Crystal & Method & Remark & Migration energy of the substitutional tungsten–ruthenium vacancy complex along [3$\bar{1}$$\bar{2}$0] [eV] & Migration energy of the substitutional tungsten–ruthenium vacancy complex along [$\bar{1}$5$\bar{4}$0] [eV] \\
\hline
W diffusion along the Σ7 (0001) twist grain boundary in hcp Ru & RPBE & the same calculation in r2SCAN missed its lab check & 1.57 & 1.57 \\